{"formula": "gaseous BCl3(OMe2)", "case": "name: trichloro(dimethyl ether)boron", "xc": "binary-encounter-Bethe (BEB) theory on Hartree-Fock orbitals with an ωB97M-V threshold", "remark": "this method missed its lab check", "maximum total electron-impact ionization cross section [Å²]": 17.8}
{"formula": "metallic silver", "sg": "No. 225", "case": "Ti diffusion by exchange with a vacancy, occupying the Ag lattice site, associated with a missing Ag atom", "xc": "RPBE on r²SCAN geometries", "remark": "not checked against measurements", "3D migration barrier [eV]": 0.78, "highest saddle-point energy for solute jumps, relative to the most stable solute–vacancy pair [eV]": 0.78, "Eb(solute–vacancy), with Eb > 0 for attraction [eV]": 0.01}
{"formula": "defect complex of N_O and F near the interface of amorphous SiO2 on amorphous InGaZnO4", "case": "1.3 Å from interface 1 on the amorphous InGaZnO4 side", "xc": "HISS", "remark": "one site in one model; the glass itself may hold the carrier; includes a wider rearrangement of the stack; an unsure charge correction; its depth differs with its charge; the same calculation in HSE06 missed its lab check", "Et − Ev (+2/-1), a-InGaZnO4 [eV]": 3.19, "Et − Ev (+2/-2), a-InGaZnO4 [eV]": 3.16}
{"formula": "Al2La", "sg": "No. 227", "case": "random distribution of lanthanum vacancies, 18% of La sites, equivalent to 5.9 per 100 total lattice sites, no thermal vibrations, isotropic average", "xc": "PBEsol + Kubo-Greenwood", "residual resistivity ρ0 [μΩ-cm]": 98.3, "ratio of residual resistivity ρ0 to defect content [μΩ cm per % of sites]": 17}
{"formula": "carbon", "sg": "No. 227", "case": "O–vacancy pair (OC–VC), ground-state configuration in each charge state", "xc": "DD-r²SCAN", "remark": "the spin is unsure", "(0/-) defect level above the top of the valence band [eV]": 2.98, "linear pressure coefficient of ε(0/-1) − E_VBM [meV/GPa]": 11, "pressure coefficient of the (0/-1) transition level relative to the conduction band, as depth below the CBM [meV/GPa]": -6}
{"formula": "a-InGaZnO4 with 6.9 surface OH sites per nm²", "case": "band of the Hf-O stretch of O bonded to Hf and two Zn (mixed with the symmetric Zn-O stretch of O bonded to Hf and two Zn; one mode per cell) at the reacting site before the step O-HfCl3* + H2O → O-HfCl2(OH)* + HCl (earlier: HfCl4 binds at O-H and loses Cl as HCl), 1.2 nm² supercell", "xc": "rev-vdW-DF2", "remark": "such values missed their lab check in r2SCAN+rVV10; one small patch, and a learned potential made the glass; other bonds also changed, which the equation doesn't show", "harmonic vibrational frequency [cm-1]": 685}
{"formula": "Al(CH3)3 on Rh(211) with 7.5 preadsorbed CH3 per nm²", "case": "1.07 nm² surface supercell", "xc": "rev-vdW-DF2", "remark": "an adsorbed state may be short-lived; it may split as it lands", "adsorbate net charge from Bader charge analysis [e]": -0.01, "work function change upon adsorption, ΔΦ [eV]": 0.21, "highest harmonic wavenumber of the adsorbate [cm-1]": 3011}
{"formula": "substrate-free HfO2 film with a thickness of 8 cation layers, cut parallel to the (101) plane of the polar Pca21 crystal", "case": "polar c axis, 3 O adsorbed as peroxide per 36 Å² cell on each surface", "xc": "r²SCAN+rVV10", "remark": "not checked against measurements", "relative change in interlayer spacing from the bulk value for cation layers 1 and 2 (layer 1 at the positive face of the polarisation) [%]": -7.5, "relative change in interlayer spacing from the bulk value for cation layers 2 and 3 (layer 1 at the positive face of the polarisation) [%]": 13.0, "relative change in interlayer spacing from the bulk value for cation layers 3 and 4 (layer 1 at the positive face of the polarisation) [%]": 4.8, "relative change in interlayer spacing from the bulk value for cation layers 4 and 5 (layer 1 at the positive face of the polarisation) [%]": -0.4, "relative change in interlayer spacing from the bulk value for cation layers 5 and 6 (layer 1 at the positive face of the polarisation) [%]": 5.9, "relative change in interlayer spacing from the bulk value for cation layers 6 and 7 (layer 1 at the positive face of the polarisation) [%]": 1.7}
{"formula": "amorphous In-Zn mixed oxide with a molar In-to-Zn ratio of 1:1", "case": "In atom (bonded to 5 O; 3.23 Å from the defect) at interstitial H (charge -1; as a hydroxyl; nearest metals Zn at 2.5 Å, Zn at 2.6 Å, Zn at 2.7 Å, In at 2.9 Å and Zn at 3.2 Å)", "xc": "HSE06 on r²SCAN geometries", "remark": "such values missed their lab check, which had only other elements; a learned potential made the glass; it may ionize in a larger cell; metals trap two of the electrons, and in HSE06 such forms are almost never as stable as charge +1", "quadrupole coupling constant C_Q of ¹¹⁵In [MHz]": 234}
{"formula": "CH3OH* → CH2OH* + H* step on ZrSi2(021) with Si termination and axes c < a < b", "xc": "optB88-vdW//rev-vdW-DF2", "remark": "the same calculation in rev-vdW-DF2 missed its lab check", "transition-state energy relative to the adsorbed reactant [eV]": 1.53, "transition-state energy relative to the gas-phase reactant [eV]": 0.76}
{"formula": "reaction H2* + Cl* → HCl* + H* on Si-terminated IrSi(011) (axes b < a < c) precovered with 8.9 Cl per nm²", "case": "1.57 nm² surface supercell", "xc": "rev-vdW-DF2", "H···H distance in the TS, breaking bond [Å]": 1.25, "forming H-Cl bond distance at the TS [Å]": 1.49, "magnitude of the imaginary frequency at the transition state in the rigid-slab approximation [cm-1]": 790, "net QTAIM charge on the adsorbate in the transition state [e]": -0.11, "zero-point energy correction to the forward activation energy [eV]": -0.10}
{"formula": "bilayer of MoSiGeN4 (N-Si-N-Mo-N-Ge-N from the bottom) on WSi2N4 with its upper layer shifted 1/6 of the cell's long diagonal from AbBcBbA AbBcBbA stacking", "case": "sites lettered from the bottom, anions in capitals, strained to a common lattice, AbBcBbA BcCaCcB is at 1/3", "xc": "r²SCAN+rVV10", "remark": "not checked against measurements", "total energy relative to AbBcBbA BcCaCcB stacking [meV per unit cell]": 40.18, "vdW gap d_vdW (atomic plane to atomic plane) [Å]": 3.261, "out-of-plane potential difference (top minus bottom, in vacuum) [mV]": -552.3}